First-principles data

r2SCAN gives SnIn2Se in Amm2 a formation energy of -0.3 eV per atom. SevenNet-0 (machine-learned potential) predicts that GaAuSe2 in P-4m2 has a formation energy of -0.3 eV per atom. PBEsol gives Co4PtGe4 in I4/mmm a formation energy of 0.0 eV per atom. PBEsol predicts that ZrHfFeLiO6 in R3 has a formation energy of -2.7 eV per atom. HSE06 predicts that Li5NI2 in Immm has a formation energy of -0.9 eV per atom. PET-OMat-S (machine-learned potential) gives CdSn5Te6 in C2/m a formation energy of -0.3 eV per atom. PBEsol predicts that InMgF5 in Immm has a formation energy of -2.9 eV per atom. HSE06+D3(BJ) predicts that BGa2Sb3As6 in P3m1 (remark: doubtful: it includes the strain energy of another functional's geometry) has a formation energy of 0.2 eV per atom.